{"compound": "tetragonal Ge₃Ta₅", "space_group": "I4/mcm", "system": "-0.5% isotropic strain within the (001) plane", "method": "DFT-PBEsol", "average DOS within approximately ±0.4 eV of the Fermi level [states/eV per atom]": 0.377}